When PdAu3Cu2In3 (P-62m) is calculated with DFT-HSE06, the density of states within about 0.4 eV of the Fermi energy is 0.293 states/eV per atom.
We ran DFT-PBEsol on a neutral Pt-on-Pd antisite defect (Pt_Pd) in MgTiPtPd (F-43m) (32-atom simulation cell) and found that its density of states within about 0.4 eV of the Fermi energy is 0.772 states/eV per atom.